Calculated properties

1. Be1 Sb2 Sr2 (P42/mcm, No. 132): r2SCAN+rVV10 density 4.78 g/cm³, energy above competing phases 45 meV/atom, cohesive energy 3.56 eV/atom
2. Br2 Ca1 Sb2 (P-3m1, No. 164): vdW-DF3-opt2 density 4.34 g/cm³
3. B1 O3 P1 Sr3 (P63/mmc, No. 194): r2SCAN density 3.83 g/cm³, cohesive energy 5.51 eV/atom
4. Ir1 Mg1 Ta1 Zn1 (F-43m, No. 216): r2SCAN density 12.60 g/cm³, energy above competing phases 130 meV/atom, cohesive energy 4.91 eV/atom
5. MgHfGe3O9 (P-1): r2SCAN density 6.65 g/cm³, energy above competing phases 99 meV/atom, cohesive energy 5.58 eV/atom
6. CuO (P42/mmc): r2SCAN density 6.14 g/cm³, energy above competing phases 9 meV/atom, cohesive energy 4.13 eV/atom [experiment: CuO (C2/c): cohesive energy 741 kJ/mol, or 3.84 eV per atom (heats of formation); CuO (tenorite, C2/c): density 6450 kg/m³]
7. Ge1 Si7 Zr8 (Cm, No. 8): r2SCAN density 5.83 g/cm³, energy above competing phases 3 meV/atom, cohesive energy 6.09 eV/atom, states at Fermi level 0.21 per eV per atom
8. LiBiS2 (I41/amd): r2SCAN+rVV10 density 5.46 g/cm³, energy above competing phases 13 meV/atom, cohesive energy 3.42 eV/atom